DFT results

## Sr2CoCrO5 (space group Ima2, #46)
r²SCAN+U results
net spin moment: 0.6 μB/atom

## Tl2CdBr4 (space group P4_2/mcm, #132)
r2SCAN results
net spin moment: 0.0 μB/atom

## Dy2SeSCl2 (space group Pmm2)
vdW-DF3-opt2 results
remark: 4f moments left out
net spin moment: 0.0 μB/atom

## NaGd2ScS5 (space group Cmcm, #63)
PBE results
net spin moment: 0.0 μB/atom

## SrGe2 (strontium digermanide) (space group Cmcm, #63)
r2SCAN results
net spin moment: 0.0 μB/atom

## CoCl (cobalt(I) chloride) (space group Fm-3m, #225)
r²SCAN+rVV10 results
net spin moment: 0.0 μB/atom

## Li2WO4 (dilithium tungstate) (space group Fd-3m, #227)
r2SCAN results
net spin moment: 0.0 μB/atom

## NiIrBe (space group I4mm, #107)
r2SCAN results
remark: the magnetic order is undecided
net spin moment: 0.3 μB/atom

## HgF2 (mercury difluoride) (space group Fm-3m, #225)
r2SCAN results
net spin moment: 0.0 μB/atom

## TlCdCl3 (space group Pm-3m)
r2SCAN results
net spin moment: 0.0 μB/atom

## (H3O)MgF3·6H2O (space group Pc, #7)
r²SCAN+D3 results
net spin moment: 0.0 μB/atom

## SrCo2C2 (space group I4/mmm)
r2SCAN results
net spin moment: 0.0 μB/atom

## Cs2Zn3Al3P6 (space group R32)
r2SCAN results
net spin moment: 0.0 μB/atom

## YTeCl (space group Pmmn)
r²SCAN+rVV10 results
net spin moment: 0.0 μB/atom

## SrPbI (space group P4/nmm, #129)
r2SCAN results
net spin moment: 0.0 μB/atom

## KMn2F6 (space group Cm, #8)
r²SCAN+U results
net spin moment: 1.0 μB/atom